formula, space group, case, method, remark, calculated band gap [eV]
Zn2Ti, "Fd-3m, No. 227", -, r²SCAN, -, 0.00
Pt2Si, "Fm-3m, No. 225", -, r²SCAN, -, 0.00
HfNbTe, P4/nmm, no spin, vdW-DF3-opt2, -, 0.00
Mg2Li2Se3, "R-3m, No. 166", -, HSE06+D3, -, 3.66
LaRa2I2Br5, "P2_1/m, No. 11", -, HSE, -, 4.35
Ca5As3H, "P6_3/mcm, No. 193", -, HSE, -, 1.10
SrMg2SiH2, P-3m1, -, r²SCAN, -, 0.31
NH4NO2, "Imm2, No. 44", -, HSE06+D3, -, 4.42
GaTl3Ba2, "P2_1/m, No. 11", -, r²SCAN, -, 0.00
KSm2CuSe4, Cmcm, -, r²SCAN, 4f levels left out, 1.00
Nb3K3RbSbO12, "R3m, No. 160", -, HSE, -, 3.93
Hg2Sb3I, "C2/c, No. 15", -, HSE, -, 1.22
Ge2TeI2, "R-3m, No. 166", -, HSE, -, 1.64
Th2Se5, "Pbcn, No. 60", -, r²SCAN, -, 1.01
BiLaLiSb, "Cmcm, No. 63", -, r2SCAN+rVV10, -, 0.00
scheelite-type ReRbO4, -, -, DD-r2SCANH with spin-orbit coupling, -, 8.01
KI2Cl, "P2/m, No. 10", -, HSE, -, 2.04
CdSbS2Br, C2/m, -, HSE, -, 2.32
IrI2Cl, C2/m, -, HSE, -, 2.31
MgC2, P42/mnm, -, HSE, -, 3.77
KBr3, R-3m, -, G0W0 with spin-orbit coupling, -, 4.02
V3Th2KO12, "C2/c, No. 15", -, an optimally tuned hybrid with spin-orbit coupling, -, 5.10
TaSmBa2O6, "R-3, No. 148", -, r²SCAN, 4f levels left out, 4.12
InHg2Se3Br, "P1, No. 1", -, r2SCAN+rVV10, -, 1.16
PdK2BrF3, "Amm2, No. 38", -, HSE, -, 2.57
RhCaKH6, "F-43m, No. 216", -, HSE, -, 4.26
RbZnP, P63/mmc, -, r2SCAN+rVV10, -, 1.08
SnMgCs2Cl6, "Fm-3m, No. 225", -, r2SCAN+rVV10, -, 3.40
TiZrS6, "Pm, No. 6", -, HSE06+D3, -, 1.45
CdLiPSe4, "I-4, No. 82", -, r²SCAN, -, 2.18
HgCuTeI, "R3m, No. 160", -, HSE, -, 0.95
CsInSiF6, F-43m, -, r2SCAN+rVV10, -, 5.16